Simulation summary

Calculations on Ga₂Se₂Te [R-3m] (fixed Sb₂Se₂Te cell) with rVV10 yield a density of electronic states g(E) within roughly 0.2 eV on either side of the Fermi level of 0.588 states/eV per atom.
With r2SCAN, we obtain for RbNaZn₂Sb₂ [P-3m1] a me* of 0.08 m0.